DFT results

When a Pt substitutional on Cu (PtCu) (next to 2 Al, 4 Co and 8 Cu) in AlCoCu2 [P4mm, #99] (1 in 16) is calculated with DFT-PBEsol, the cell parameter a is 2.895 Å, the cell length c is 5.557 Å, the mean distance between the dopant and its 14 nearest neighbours is 2.668 Å and the atomic volume change ΔΩ/Ω_0 is 1.292 %.
We ran DFT-PBE on the (10-10) surface of RhCo [R-3m] (6.1 Å film) and found that its near-Fermi-level density of states (DOS, window half-width ≈ 0.2 eV) is 1.581 states/eV per atom, its spin polarization P close to the Fermi level is -32.59 % and its maximum atom-resolved spin moment is 2.020 Bohr magnetons.
When a neutral In-on-Ga antisite defect (InGa) (site 1 of 4) in GaInN2 [P3m1, #156] (48-atom cell) is calculated with DFT-PBE, the calculated energy gap between occupied and unoccupied states is 0.088 eV.
When B4PSb3 [P-43m, #215] is calculated with PET-OMat-S+D3(BJ) (machine-learned potential), the cell volume per atom is 16.0 Å³ per atom.
We ran DFT-PBE on a sheet of In2SeS [P-3m1] (3 layers) (remark: doubtful) and found that its ionization potential (IP) is 5.97 eV.
We ran rev-vdW-DF2 on a nanosheet of OSn [Pmn21, #31] (2 layers) and found that its electron effective mass is 0.41 m_0.
We ran PET-MAD-S 1.6 (machine-learned potential) on Cd substituting for Na in NaNbO3 [R3c] (1 in 8) and found that its substitution energy E_sub is 2.28 eV.
We ran DFT-PBE on a neutral Pt-on-Ga antisite defect (PtGa) (4-fold site) in Al2Ga2PtZn [R3m, #160] (24-atom cell, from the pure elements) (remark: doubtful: it includes the strain energy of another functional's geometry) and found that its formation energy E_f is -0.74 eV.
When Al3GaHf8Zr4 [Fmm2, #42] is calculated with PET-OMat-S (machine-learned potential), the cell volume per atom is 21.0 Å³ per atom.
We ran DFT-PBEsol on the (0001) surface plane of hcp Cd (10.6 Å film) (remark: doubtful: the k-mesh, or the interpolation on it, may be too coarse) and found that its vacuum work function is 3.99 eV. As measured, Cd (hcp, P63/mmc) has a work function of 4.08 eV.
When the (100) surface plane of GaSbTi [Fdd2, #43] (4.0 Å film) is calculated with DFT-PBE, the surface energy is 0.97 J/m2.
When a nanosheet of HfPtSSe3 [Pm, #6] (1 layer) is calculated with MACE-MPA-0+D3(BJ) (machine-learned potential), the E_f is -0.70 eV per atom.
We ran DFT-PBEsol on the neutral C vacancy (VC) in BC2Sc2 [I4/mmm, #139] (25-atom cell, from the pure elements) and found that its formation energy E_f is 1.67 eV.
When the (0001) surface plane of C40 Si2Ta [P6422, #181] (4.4 Å film) is calculated with PET-OMAD-S (machine-learned potential), the surface energy is 2.22 J/m2.
When a Na substitutional on K (NaK) in phase III KNO3 (1 in 7) is calculated with DFT-r2SCAN, the cell parameter a is 5.391 Å, the cell length c is 8.622 Å, the mean distance between the dopant and its 9 nearest neighbours is 2.674 Å and the atomic volume change ΔΩ/Ω_0 is -3.021 %.
When Cl substituting for S (6-fold site) in CsSbS2 [P21/c] (12.5% Cl) is calculated with HSE06@PBE, the calculated energy gap between occupied and unoccupied states is 1.200 eV, the total magnetization of the cell is 1 Bohr magnetons and the maximum atom-resolved spin moment is 0.249 Bohr magnetons.
We ran DFT (LDA) on a Te substitutional on As (TeAs) (site 1 of 2) in As2B3Sb [P3m1, #156] (1 in 8) and found that its calculated maximum bandgap in the neighbourhood of the Fermi energy is 0.609 eV and its calculated energy gap between occupied and unoccupied states is 0.000 eV.
We ran DFT-PBEsol on a nanosheet of Br4Fe3I4Ni and found that its magnetic moment is 1.17 Bohr magnetons per atom.
We ran AM05 on the (110) surface plane of AuCoCuIn [F-43m, #216] (4.3 Å film) and found that its surface energy is 1.42 J/m2.
When the (100) surface of Al5PAs4 [Imm2] (8.0 Å film) is calculated with HSE06@PBE, the calculated lowest direct band-gap energy E_dir is 1.953 eV.
When Ag substituting for Ti in HfTiB4 [P6/mmm] (1 in 4) is calculated with DFT (LDA), the near-Fermi-level density of states (DOS, window half-width ≈ 0.4 eV) is 0.169 states/eV per atom.
We ran DFT-PBE on HfSiC2 [P3m1] and found that its cell parameter a is 3.321 Å and its cell length c is 16.74 Å.
We ran SevenNet-l3i5 (machine-learned potential) on the (110) surface plane of zinc-blende InSb (14.1 Å film) and found that its surface energy is 0.28 J/m2.
When GaIn4P5 [R3m, #160] is calculated with PET-OMat-S (machine-learned potential), the cell volume per atom is 25.3 Å³ per atom.
We ran DFT-HSE06 on a sheet of SnSb2Te4 [R-3m] (1 layer) and found that its calculated band-gap energy is 0.82 eV.
We ran PW91 on a Ta substitutional on Zr (TaZr) in BCZr2 [R-3m, #166] (1 in 14) and found that its near-Fermi-level density of states (DOS, window half-width ≈ 0.4 eV) is 0.369 states/eV per atom.
We ran DFT-PBEsol on a (110)-oriented film of CuPtZr2 (about 9 Å thick, with Li for the outermost Cu) and found that its avg. NN distance r_NN is 2.818 Å, its thickness excluding van der Waals radii is 9.069 Å and its substituent–host NN distance in the slab is 3.112 Å.
We ran mBJ on Pb2Bi2Fe2ZrTiO12 [C2] (remark: not the ground state) and found that its calculated band-gap energy is 2.01 eV.
When beta-LiPb [Pm-3m] is calculated with revPBE, the near-Fermi-level density of states (DOS, window half-width ≈ 0.2 eV) is 0.341 states/eV per atom and the mean Fermi velocity ⟨v_F⟩ is 14.03 10⁵ m/s.
We ran DFT-PBE on the (11-20) surface of AuSbTe2 [R3m] (6.2 Å film) and found that its vacuum work function is 4.54 eV.
We ran DFT-PBE on the (100) surface plane of GeSi3Ti2 [C2, #5] (8.5 Å film) and found that its vacuum work function is 4.21 eV.
When the (100) surface of NbP2 [C2/m] (7.7 Å film) is calculated with MACE-MPA-0 (machine-learned potential), the surface energy is 1.81 J/m2.